Simulation summary

| Crystal | Space group | experiment | Theory | Remark | net magnetic moment μ [μB/atom] |
|---|---|---|---|---|---|
| O3W | Amm2 | - | r2SCAN | - | 0.0 |
| Ga2NiRh | Fm-3m | - | r2SCAN | - | 0.0 |
| W8Sb16O47Se | P1 | - | r2SCANh | - | 0.0 |
| FeO3V | P-1 | FeO3V (phase not stated): saturation moment per atom = 0.03 μB (4.2 K, at 11 kG, weak net moment, vibrating coil magnetometer) | r2SCAN+U | - | 0.0 |
| B2 AlRu | - | - | PBEsol | - | 0.0 |
| Fe7Al | I4/mmm | - | r2SCAN | - | 2.2 |
| Ba4O3 | Cmcm | - | r2SCAN | the magnetic order is undecided | 0.1 |
| F2O6Y4 | C2/m | - | r2SCAN | - | 0.0 |
| Ir4Lu3Si4 | Immm | - | LDA | - | 0.0 |
| Ba12O20Ti | P4/nmm | - | r2SCAN | - | 0.0 |
| P9U2Zr6 | P-31m | - | r2SCAN | - | 0.2 |
| MoO5Sr2 | P1 | - | HSE06 | - | 0.0 |
| MoOsRe2Zr2 | Cmcm | - | r2SCAN | - | 0.0 |
| AlBaO6SrTa | F-43m | - | r2SCAN | - | 0.0 |
| O4Sb2Zn | Pbcm | - | r2SCAN+rVV10 | - | 0.0 |
| N4SrTaTiZr | R3m | - | r2SCAN | - | 0.0 |
| Cu3LiPt5 | Pmmm | - | r2SCAN | - | 0.0 |
| W2Al | P4/nmm | - | r2SCAN | - | 0.0 |
| Mg2CdZnS4 | I-42m | - | r2SCAN | - | 0.0 |
| Al12Mg | R-3 | - | r2SCAN | - | 0.0 |
| B2Co2Pr | I4/mmm | saturation moment per atom = 0.6 μB | r2SCAN | 4f moments left out | 0.0 |
| As10H8La12N4 | P1 | - | r2SCAN+D4 | - | 0.0 |
| NSi | P6_3/mmc | - | r2SCAN | - | 0.0 |
| Ag4Al7GaNa4O16 | P3m1 | - | HSE06 | - | 0.0 |
| As2I9Sb | P3 | - | r2SCAN+rVV10 | - | 0.0 |
| O7Sr5Tl4 | C2/m | - | HSE06 | - | 0.0 |
| RhPtSb2 | Pmma | - | OFR2 | - | 0.0 |
| O6SbWY | P2_12_12_1 | - | HSE06 | - | 0.0 |
| KNO2Zr2 | P-6m2 | - | r2SCAN | - | 0.0 |
| FeO24Sr7Ta4V4 | P1 | - | r2SCAN+U | - | 0.0 |
| Ba3Sr2Sc4NbO13 | P2/m | - | r2SCAN | the magnetic order is undecided | 0.0 |
| Li2O3Th | Cmmm | - | r2SCAN | - | 0.0 |